Computed values

C_Si near the SiO2/4H-SiC heterointerface, model 3 with both polar faces, interface 1, 4H-SiC (0001) (Si face)/amorphous SiO2, d = 5.1 Å into the SiO2, site bonded to 4 O atoms by HISS (remark: one site in one model; includes a wider rearrangement of the stack; its depth differs with its charge; the same calculation in HSE06 missed its lab check) -> effective correlation energy U (negative for negative-U behavior), charge state -1 0.90 eV
a Ga vacancy near the interface of SiO2 on the polar faces of GaN, 3.3 Å into the GaN from interface 1, the Ga face, (0001), of GaN against SiO2, at a site bonded to 4 N by TASK (remark: one site in one model; not converged with the cell's size; the same calculation in HSE06 missed its lab check) -> effective correlation energy U (negative for negative-U behavior), charge state -1 0.78 eV, effective correlation energy U (negative for negative-U behavior), charge state -2 0.56 eV
O vacancy near the SiO2/Si0.75Ge0.25(110) interface, with Si0.75Ge0.25 strained to Si, 2.6 Å from interface 2 in a-SiO2, coordinated by 2 Si by TASK (remark: one site in one model; the carrier is trapped on other atoms nearby; its rebonding leaves an atom further out short of a bond; the same calculation in HSE06 missed its lab check) -> effective correlation energy U (negative for negative-U behavior), charge state +1 -1.41 eV
near-interface N vacancy in Si3N4/GaN(1-100), 5.2 Å from interface 2 in a-Si3N4, coordinated by 3 Si by DFT (r2SCAN) (remark: one site in one model; its rebonding leaves an atom further out short of a bond; the same calculation in HSE06 missed its lab check) -> effective correlation energy U (negative for negative-U behavior), charge state +2 -0.52 eV, effective correlation energy U (negative for negative-U behavior), charge state +1 1.77 eV
interstitial O atom in the vicinity of the a-SiO2/a-InGaZnO4 interface, d = 5.1 Å from interface 1 into the a-InGaZnO4, bonded to 1 O (charge +2), bonded to 1 Ga, 1 In and 1 Zn (charge 0) by hybrid DFT (HSE06) (remark: one site in one model; includes a wider rearrangement of the stack; the defect moves or rebonds away from this site; not converged with the cell's size; its depth differs with its charge; this method missed its lab check) -> effective correlation energy U (negative for negative-U behavior), charge state +1 -0.45 eV
an O vacancy near the interface of amorphous La2O3 on amorphous SiO2, 5.8 Å into the amorphous SiO2 from interface 2, at a site bonded to 2 Si by hybrid DFT (HSE06) (remark: one site in one model; includes a wider rearrangement of the stack; not converged with the cell's size; an unsure charge correction; this method missed its lab check) -> effective correlation energy U (negative for negative-U behavior), charge state +1 -3.24 eV
Mo on Al's site near the interface of amorphous Al2O3 on monolayer MoS2, 2.9 Å into the amorphous Al2O3 from interface 1, at a site bonded to 4 O by HSE06+D3(BJ) (remark: one site in one model; not converged with the cell's size; this method missed its lab check) -> effective correlation energy U (negative for negative-U behavior), charge state +2 1.59 eV
a Ga vacancy near the interface of pseudomorphic Al0.5Ga0.5N on GaN(0001), 1.6 Å into the GaN from interface 2, the N face, (000-1), of GaN against Al0.5Ga0.5N, at a site bonded to 4 N by DFT (r2SCAN) (remark: one site in one model; a broken-symmetry spin state; the same calculation in HSE06 missed its lab check) -> effective correlation energy U (negative for negative-U behavior), charge state 0 0.87 eV
Si vacancy near the interface of Al2O3 on the (0001) face of 4H-SiC, interface 2: Al2O3 on C-face 4H-SiC(000-1), depth in SiC: 4.0 Å, nearest neighbors of site: 4 C by TASK (remark: one site in one model; the defect moves or rebonds away from this site; includes a wider rearrangement of the stack; involves a charge that breaks a bond of the interface's own; the same calculation in HSE06 missed its lab check) -> effective correlation energy U (negative for negative-U behavior), charge state +1 -0.01 eV
H_i in the interfacial region of HfO2 on Ge(001), 0.1 Å into the Ge from interface 2, the lower (001) face of Ge against HfO2, bonded to 1 O at charge +1, bonded to 1 O at charge -1 by TASK (remark: one site in one model; includes a wider rearrangement of the stack; the H stays a proton, with its electrons on the stack's own atoms; its depth differs with its charge; the same calculation in HSE06 missed its lab check) -> effective correlation energy U (negative for negative-U behavior), charge state 0 -2.30 eV
interstitial O atom in the vicinity of the a-Al2O3/a-InGa3Zn2O8 interface, in a-InGa3Zn2O8, 4.4 Å from interface 1, nearest neighbours 1 In + 2 O (q = +2) and 1 Ga + 1 In + 1 Zn (q = -2) by DFT (r2SCAN) (remark: one site in one model; its depth differs with its charge; the same calculation in HSE06 missed its lab check) -> effective correlation energy U (negative for negative-U behavior), charge state +1 0.19 eV
Hf on Si's site near the interface of HfO2 on Si(001), 8.1 Å into the Si from interface 2, the lower (001) face of Si against HfO2, at a site bonded to 4 Si by TASK (remark: one site in one model; includes a wider rearrangement of the stack; its depth differs with its charge) -> effective correlation energy U (negative for negative-U behavior), charge state +1 -0.42 eV
arsenic vacancy near the interface between Al2O3 and Ga-terminated GaAs(001), depth 1.7 Å into GaAs from interface 1 (top cation-terminated GaAs(001)/Al2O3 interface), bonded to 4 Ga by HISS (remark: one site in one model; the defect moves or rebonds away from this site; includes a wider rearrangement of the stack; not converged with the cell's size; the same calculation in HSE06 missed its lab check) -> effective correlation energy U (negative for negative-U behavior), charge state -1 0.63 eV, effective correlation energy U (negative for negative-U behavior), charge state -2 -1.09 eV
O vacancy near the SiO2/polar-Al0.25Ga0.75N interfaces, 1.0 Å on the a-SiO2 side of interface 1, Al0.25Ga0.75N(0001) metal face, at a site bonded to 1 Al + 1 Si by HISS (remark: one site in one model; includes a wider rearrangement of the stack; the same calculation in HSE06 missed its lab check) -> effective correlation energy U (negative for negative-U behavior), charge state +1 -0.77 eV
interstitial O atom in the vicinity of the a-Al2O3/a-InGaZn4O7 interface, d = 6.7 Å from interface 1 into the a-InGaZn4O7, bonded to 2 O (charge +2), bonded to 1 Ga, 1 In and 2 Zn (charge -2) by TASK (remark: one site in one model; the same calculation in HSE06 missed its lab check) -> effective correlation energy U (negative for negative-U behavior), charge state +1 0.41 eV, effective correlation energy U (negative for negative-U behavior), charge state 0 0.44 eV, effective correlation energy U (negative for negative-U behavior), charge state -1 -0.16 eV
an O vacancy near the interface of Al2O3 on In0.5Ga0.5As(110), 2.5 Å into the amorphous Al2O3 from interface 2, the lower (110) face of In0.5Ga0.5As against Al2O3, at a site bonded to 3 Al by DFT (r2SCAN) (remark: one site in one model; includes a wider rearrangement of the stack; not converged with the cell's size; a lower structure may be missing; the same calculation in HSE06 missed its lab check) -> effective correlation energy U (negative for negative-U behavior), charge state +1 -1.37 eV